First-principles data

Li$_2$WO$_4$ (lithium tungsten oxide) (P$\bar{1}$, no. 2)
functional: r2SCAN
magnetic moment: 0.00 Bohr magnetons per atom

intermetallic NbMo$_5$ (Cmmm, no. 65)
functional: r2SCAN
formation energy from the elements: -0.04 eV atom⁻¹